First-principles data

Compound; Space group; Theory; States at Fermi level with spin-orbit coupling [per eV per atom]
orthorhombic La₂PtAuZn₄; No. 38; r²SCAN; 0.50
monoclinic Y₆BiAs₂S₃; No. 12; r²SCAN; 0.34
tetragonal Ba₂Ag₃InBi₄; No. 115; r²SCAN+rVV10; 0.24
tetragonal Ag₄Au₄Sb; No. 139; r²SCAN; 0.30
hexagonal La₆FeSn₂; No. 189; r²SCAN; 0.63
CeZnSn; P63/mmc; r²SCAN; 0.14
monoclinic Ca₃PdSb₃; No. 12; r²SCAN+rVV10; 0.39
tetragonal Ti₃Ir₂Pd; No. 123; r²SCAN; 0.78